DFT results

Ru in P63/mmc, Br migration by the interstitial mechanism, at the highest saddle for diffusion within the (001) plane, Br next to 7 Ru by r²SCAN => vibrational energy ħω of Br in the fixed host (lower of two modes across the path) 45 meV, vibrational energy ħω of Br in the fixed host (higher of two modes across the path) 48 meV